Simulation summary

r²SCAN+rVV10//rev-vdW-DF2 predicts that CH₃/Ru(0001) (methylcyclopentadienyl precoverage 1.9 nm⁻²) (simulation cell of 1.59 nm² in the surface plane) (remark: the same calculation in rev-vdW-DF2 missed its lab check on clean surfaces; the clean surface's cell may differ in width) has an adsorption energy penalty vs. the clean surface (positive = weaker binding) of 0.21 eV.

RPBE//rev-vdW-DF2 gives SiH₂I₂ adsorbed on Si-terminated CoSi₂(111) precovered with 3.4 (EtCp) per nm² (simulation cell of 1.49 nm² in the surface plane) (remark: the same calculation in rev-vdW-DF2 missed its lab check on clean surfaces; the layer has a lower arrangement that the search missed; the clean surface's cell may differ in width) an adsorption energy penalty vs. the clean surface (positive = weaker binding) of 0.08 eV.